Simulation summary

silicon dangling bond (three carbon neighbors) with added sulfur near the interface between SiO2 and the polar faces of 4H-SiC, 0.8 Å deep in 4H-SiC, interface 1, Si-face (0001) 4H-SiC/SiO2 / HISS (remark: one site in one model; the site was built around H, so may be tight; a lower structure may be missing; the passivant also bonds to other atoms; not checked against measurements) / passivation reaction energy (negative if exothermic) exchanging atoms with orthorhombic S8 (Fermi level at mid-gap of 4H-SiC) 0.33 eV / passivation reaction energy (negative if exothermic) from H2S, releasing H2 (Fermi level at mid-gap of 4H-SiC) 0.82 eV